Simulation summary

crystal	space group	system	functional	remark	result
Mg3ZnO4	Cmmm	-0.8% strain applied along the [010] axis	PBEsol	-	E_strain 0.421 meV/atom; σ_uniaxial (tensile > 0) -1.843 GPa
Sc3InGa2N6	C2/c	-	PBEsol	doubtful	me* 0.59 m_0
Sn3SSe5	-	2D sheet	r²SCAN	doubtful	me* 0.33 m_0
Ge3S4Se2	-	2D sheet	PBE	doubtful: the gap is so narrow that the bands may be crossed or inverted	calculated Eg (direct) 0.143 eV